Calculated properties

The recoil ejection of SiF2 from the surface of F/Si(100) at a coverage of 8.5 nm⁻² (substrate initially bare with p(2×2) buckled dimers) (kick along the outward normal to the group SiF2 as a whole, which has 2 Si-Si bonds to the surface and whose Si lies 1.49 Å below the highest atom, 1.18 nm² cell at 0 K, one trajectory after a recoil of 5.12 eV) was studied in r2SCAN molecular dynamics (remark: may be off, as the trajectory didn't conserve energy well), where its SiF₂ kinetic energy perpendicular to the surface at 543.79 fs equals 0.15 eV.